First-principles data

Compound  Symmetry  System  Method  Result
LiCuHf2N2Se2  P2/m  -  HSE  computed band gap 1.50 eV
Pd-Pb-Bi compound Pd3Pb3Bi4  I422  (001) slab, slab: large  r²SCAN  CO adsorption energy (r2SCAN) -1.42 eV